monoclinic TaAu4 (space group C2/m, no. 12), using the VAu4 cell parameters by hybrid DFT (HSE06) -> density of states within about 0.4 eV of the Fermi energy 0.612 states/eV per atom
orthorhombic NbPd2Zn (space group Fmmm, no. 69), using the VPd2Zn cell parameters by hybrid DFT (HSE06) -> density of states within about 0.4 eV of the Fermi energy 0.703 states/eV per atom
orthorhombic Fe2Rh4SnPb (space group Cmmm, no. 65) by GAM -> density of states within about 0.4 eV of the Fermi energy 0.822 states/eV per atom, spin polarisation in the vicinity of the Fermi level -63.72 %, largest local magnetic moment (spin contribution) 3.278 μB
CoPt4 (space group I4/mmm) by mTASK -> density of states within about 0.4 eV of the Fermi energy 1.011 states/eV per atom, spin polarisation in the vicinity of the Fermi level -32.30 %, largest local magnetic moment (spin contribution) 2.347 μB
orthorhombic ordered Sr0.5Ca0.5Ir2Ge2 (space group Cmmm, no. 65) by hybrid DFT (HSE06) -> density of states within about 0.4 eV of the Fermi energy 0.219 states/eV per atom, Hill shear modulus 80.07 GPa, E_VRH 196.9 GPa, maximum phonon frequency at Γ (simulation cell) 267.1 cm^-1, enthalpy of mixing ΔH_mix from the I4/mmm end members SrIr2Ge2 and CaIr2Ge2 3.184 meV atom⁻¹, Poisson's ratio (Voigt–Reuss–Hill average) 0.230
La6Ge2SeS3 (space group C2) by hybrid DFT (HSE06) -> density of states within about 0.4 eV of the Fermi energy 0.279 states/eV per atom, enthalpy of mixing ΔH_mix from the Immm end members La3GeSe2 and La3GeS2 2.841 meV atom⁻¹
nine-layer rhombohedral BaRuO3 by SOGGA11 -> density of states within about 0.4 eV of the Fermi energy 0.582 states/eV per atom
Cd2Pb2PSb3 (space group C2) by DFT-PBEsol -> density of states within about 0.4 eV of the Fermi energy 0.182 states/eV per atom, maximum phonon frequency at Γ (simulation cell) 282.4 cm^-1
rhombohedral Nb3WO6 (space group R3, no. 146) by DFT (r2SCAN) -> density of states within about 0.4 eV of the Fermi energy 0.613 states/eV per atom
trigonal ordered SnW0.5Mo0.5Se4 (space group P3m1, no. 156) by v2-sregTM -> density of states within about 0.4 eV of the Fermi energy 0.204 states/eV per atom
hexagonal Ta2NiAl3 (space group P6_3/mmc, no. 194) by SOGGA -> density of states within about 0.4 eV of the Fermi energy 0.446 states/eV per atom
monoclinic Mg2NbO3 (space group C2/m, no. 12) by HSE12 (remark: doubtful: a missing or small moment may come from starting with too little spin, or none) -> density of states within about 0.4 eV of the Fermi energy 0.119 states/eV per atom